r2SCAN run on Ba2Al3 in C2/c, no. 15 finished: n(Ba 5p) per atom summed over filled states = 5.9, occupied Ba 5p band center relative to the Fermi level = -14.21 eV, n(Al 3p) per atom summed over filled states = 2.6, occupied Al 3p band center relative to the Fermi level = -2.29 eV
r²SCAN + spin-orbit coupling run on NaTlCeCl6 in P-31c finished: valence-band spin splitting = 0.00 meV, k-linear spin-splitting coefficient of the valence band = 0.00 eV Å, CB spin splitting = 0.00 meV, spin-splitting parameter α of the conduction band = 0.00 eV Å